DFT results

Task: estimate the PBEsol result for tetragonal Pt3 Ru1 Si4 Zr2 in P$\bar{4}$m2 (under 15 GPa pressure).
Answer: volume 14.8 Å³/atom